Calculated properties

We ran r²SCAN on Ba3Ag4Sn2 (C2/m) and found that its plasma frequency ωp is 2.19 eV, its Fermi velocity vF (rms) is 3.57 ×10⁵ m/s, its ρλ is 40.8 ×10⁻¹⁶ Ω m², its min. plasma freq. is 0.84 eV, its max. plasma freq. is 2.83 eV and its ρ0λ along the best axis is 25.6 ×10⁻¹⁶ Ω m².
When BaMgAu₄Sn₂ (R-3m) is calculated with r²SCAN, the occupation n_5p per Ba atom is 6.0, the DOS-weighted average of E − EF over occupied Ba 5p states is -13.81 eV, the occupation n_5d per Au atom is 9.7, the DOS-weighted average of E − EF over occupied Au 5d states is -4.86 eV, the occupation n_5s per Sn atom is 1.7 and the DOS-weighted average of E − EF over occupied Sn 5s states is -7.36 eV.